## Co2 Sc1 Sn1 (Pm3̄m)
GGA-PBEsol results
B0: 145 GPa

## Al1 Cu1 Ni2 (Pmmn)
PET-OMat-S (machine-learned potential) results
B0: 167 GPa

## ZrCr2B4 (Immm)
MACE-MPA-0 (machine-learned potential) results
B0: 271 GPa

## Hg1 S1 (I4̄m2)
PET-OMat-S (machine-learned potential) results
B0: 47 GPa
experiment: Hg1 S1 (α (cinnabar), P3121): bulk modulus = 19.4 GPa (298 K)